Computed values

Compound  System  Theory  Remark  Result
interstitial H near the Si(110)/SiO$_{2}$ interface  0.0 Å into the Si from interface 2, bonded to 1 O at charge +1, bonded to 1 Si at charge -1  HISS  one site in one model; a metastable level in HSE06; the same calculation in HSE06 missed its lab check  0/-1 trap level above the silicon valence band edge 0.83 eV
Si_2O≡Si dangling bond near the Si(001)/HfO$_{2}$ interface  0.6 Å from the bottom HfO$_{2}$/Si(001) interface (interface 2), on the Si side  hybrid DFT (HSE06)  one site in one model; this method failed its lab check  +1/0 trap level above the silicon valence band edge 0.32 eV; E$_{CBM}$(Si) − ε(+1/0) 0.81 eV; trap energy E$_{T}$ − E$_{V}$ for the +1/0 transition, with respect to the a-HfO$_{2}$ valence band 3.18 eV; E$_{c}$ − E(+1/0), amorphous HfO$_{2}$ 2.37 eV; 0/-1 trap level above the silicon valence band edge 1.00 eV; E$_{CBM}$(Si) − ε(0/-1) 0.13 eV
Si(001)/Si$_{4}$O$_{5}$N$_{2}$ interface  Si dangling bond (backed by three Si, a centre of the Pb family) near the interface, 0.9 Å on the silicon side of interface no. 1  hybrid DFT (HSE06)  one site in one model; this method failed its lab check  0/-1 trap level above the silicon valence band edge 1.08 eV; E$_{CBM}$(Si) − ε(0/-1) 0.05 eV; trap energy E$_{T}$ − E$_{V}$ for the 0/-1 transition, with respect to the a-Si$_{4}$O$_{5}$N$_{2}$ valence band 3.57 eV; E$_{c}$ − E(0/-1), amorphous Si$_{4}$O$_{5}$N$_{2}$ 2.43 eV
O vacancy near an interface of the HfO$_{2}$/SiO$_{2}$/Si(110) stack  2.2 Å into the amorphous SiO2 from interface 2, the first interface of SiO2 with HfO2, at a site bonded to 1 Hf + 1 Si  HISS  one site in one model; one charge is only metastable; the same calculation in HSE06 missed its lab check  +2/+1 trap level above the silicon valence band edge -0.96 eV; +1/0 trap level above the silicon valence band edge -0.44 eV
nitrogen vacancy (V_N) in the vicinity of the Si$_{3}$N$_{4}$/Si(001) interface  0.1 Å on the silicon side of interface no. 1  DFT (r2SCAN)  one site in one model; the same calculation in HSE06 missed its lab check  +1/0 trap level above the silicon valence band edge 0.10 eV; 0/-1 trap level above the silicon valence band edge 0.55 eV